r2SCAN+U shifted to the HSE06 gap run on Y2MgNiO6 (space group R-3) finished: refractive index in the long-wavelength limit = 2.31, electronic contribution to the dielectric constant = 5.33, n at 589 nm = 2.46, long-wavelength Δn = 0.031, Δn(589 nm) = 0.031, V-number = 10